DFT results

| Crystal | Symmetry | System | Functional | Remark | Result |
|---|---|---|---|---|---|
| monoclinic In4GaAs2Sb3 | Cm | lead substitutional on indium (site 3 of 4), 1 in 12 | AM05 | doubtful: it includes the strain energy of another functional's geometry | energy of substitution 0.74 eV |
| CdZnO2 | Pm | - | DFT (PBE) | - | formation enthalpy -1.11 eV/atom |